At the r²SCAN level, the Σ17 (410)[001] symmetric tilt grain boundary in fcc Al shows a minimum Al-Al distance of 2.59 Å.